Crystal; Symmetry; Case; Theory; Remark; Result
TiP-type ZrAs; -; (0001) slab, half a layer of As termination above Zr; r²SCAN; -; surface energy γ 1.85 J/m^2
BaSr2O3; #71; (001) slab, half a layer of BaO termination above Sr, from the bulk band edges; HSE06; -; valence band maximum below the vacuum level 3.88 eV
Y6P5Se; #12; (131) slab, Y6P5Se termination above Y6P5Se; r²SCAN; -; workfunction 3.35 eV
Mg2GaSbN4; Pmn21; Si on Ga's site; HSE06; -; "ε(+1/0) − Ev 2.61 eV; Ec − ε(+1/0) 0.03 eV"
TiCoP; #62; V(Ti)^{0} defect, titanium-rich environment; r²SCAN; -; unrelaxed E_form 3.65 eV
KLaS2; #166; V(K) defect; r2SCAN+rVV10 with HSE06 band edges; further charges may be stable; "ε(+3/+1) − Ev 0.49 eV; Ec − ε(+3/+1) 3.00 eV; ε(+1/0) − Ev 0.50 eV; Ec − ε(+1/0) 2.99 eV; ε(0/-1) − Ev 0.58 eV; Ec − ε(0/-1) 2.91 eV"
ordered InAs0.75P0.25; #25; (001) slab, half a layer of In termination above 2 As, from the bulk band edges; r2SCAN+rVV10; -; valence band maximum below the vacuum level 4.75 eV
wurtzite GaN; -; Ca(Ga)–Mg(Ga) complex; r²SCAN; the host may rearrange around Ca_Ga–Mg_Ga(+1); ε(+1/0) − Ev -0.77 eV
monoclinic HfO2; P21/c; C on O's site next to C on O's site; r²SCAN; "C_O–C_O(+8) may not be converged; C_O–C_O(+6) may not be converged; the host may rearrange around C_O–C_O(+8); a level of C_O–C_O may be missing"; ε(+8/+6) − Ev -0.41 eV
YAl; #63; (110) slab, Y termination above Al; r²SCAN; -; azimuthally averaged tensile surface stress -0.5 N/m
Fe2AlB2; #65; (010) slab, half a layer of Al termination above Fe; r²SCAN; -; surface relaxation Δz of the outer Al atoms (relative to the slab center, outward positive) -0.04 angstrom
CaNbF6; C2/m; (11-1) surface, ending in F over CaNbF4; r²SCAN; -; local moment on the niobium atoms nearest the surface 0.44 μB
Lu2O2(O2); #12; (11-1) slab, O termination above O and Lu; r²SCAN; -; "energy of filled surface states above the top of the valence band 0.45 eV; azimuthally averaged tensile surface stress 1.7 N/m"
L12 Fe3Ga; Pm-3m; (110) surface, ending in FeGa over 2 Fe and, on the other side, ending in 2 Fe over FeGa; r²SCAN; -; "mean E_surf 2.30 J/m^2; tensile surface stress averaged over both faces and all in-plane directions 1.4 N/m"
B; Pnnm; (001) surface, ending in B over B and 3 B; r²SCAN; -; surface energy γ 2.69 J/m^2
Sr4Se3S; P4/mmm; self-trapped hole; r2SCAN+rVV10; no self-trapped carrier was found; polaron self-trapping energy 0.00 eV
AsP5; #8; Si(P) defect, site at 0.6 0 0.7, multiplicity 2, Wyckoff letter a; r2SCAN+rVV10 with HSE06 band edges; -; "ε(0/-1) − Ev 0.05 eV; Ec − ε(0/-1) 0.72 eV"
C7H14AgF3O3S4Si; #4; -; r2SCAN+rVV10; -; "layer thickness d (between outermost atomic centres) 14.52 angstrom; interlayer distance in the bulk crystal 13.31 angstrom; closest interlayer contact distance 2.17 angstrom"
CdSn(As0.25P0.75)2; #122; random substitutional alloy; HSE06; -; calculated VBM–CBM gap 1.01 eV
diamond cubic Si; #227; B(Si)–Ni(i) complex; HSE06; -; "ε(0/-1) − Ev 0.52 eV; Ec − ε(0/-1) 0.62 eV"
Ag2BeSiS4; I-4; (110) surface, ending in half a plane of AgBe over S, from the bulk band edges; HSE06; -; electron affinity 3.08 eV
monoclinic ZrO2; #14; Ca(Zr)–Mg(Zr) complex; r²SCAN; "the host may rearrange around Ca_Zr–Mg_Zr(0); the host may rearrange around Ca_Zr–Mg_Zr(-1)"; ε(0/-1) − Ev 0.39 eV
Mg2ZnSeS2; Cmc21; Se vacancy, in the growth that favours it most; r2SCAN with HSE06 band edges; -; "energy of formation for net charge +2 with the electron chemical potential at the VBM -1.61 eV; energy of formation for net charge +1 with the electron chemical potential at the VBM 0.62 eV; energy of formation for net charge 0 with the electron chemical potential at the VBM 2.48 eV; energy of formation for net charge -1 with the electron chemical potential at the VBM 6.07 eV; energy of formation for net charge -2 with the electron chemical potential at the VBM 9.80 eV"
Sc4Pd3Zn; #123; (001) slab, Sc termination above Pd, Sc, Pd, Sc and Pd; r²SCAN; -; workfunction 3.69 eV
Ba2DySbO6; #225; F(O) defect; HSE06; 4f levels left out; "ε(+1/-1) − Ev 4.10 eV; Ec − ε(+1/-1) 1.53 eV"
stannite Cu2ZnSiTe4; #121; V(Cu)^{0} defect, copper-rich environment; r2SCAN+rVV10; -; unrelaxed E_form 0.30 eV
skutterudite Ge3Ir2S3; -; hole trapped by its own lattice distortion; r²SCAN; no self-trapped carrier was found; polaron self-trapping energy 0.00 eV
Ag2Zr(SeO3)2F2; #64; V(Ag) defect, Wyckoff position 8e at (0.25, 0.23, 0.25), chemical potentials fixed by the host's decomposition products; r2SCAN with HSE06 band edges; further charges may be stable; formation energy for EF in the middle of the band gap -0.25 eV
NaCaAsO4; #62; (110) slab, 2 O termination above AsO, from the bulk band edges; HSE06; -; electron affinity 2.68 eV
SrAu2; #74; (011) slab, Au termination above SrAu; r²SCAN; -; workfunction 3.39 eV
CdMgSe (Cd content 36.4%); #186; random substitutional alloy; r2SCAN+rVV10; -; "mean nearest-neighbour Cd–Se distance 2.64 angstrom; mean nearest-neighbour Mg–Se distance 2.57 angstrom"
ordered Hf0.5Zr0.5O2; #7; Al(Hf)–Si(Hf) complex, ordered alloy phase; PBE0; the host may rearrange around Al_Hf–Si_Hf(+1); ε(+1/0) − Ev 1.14 eV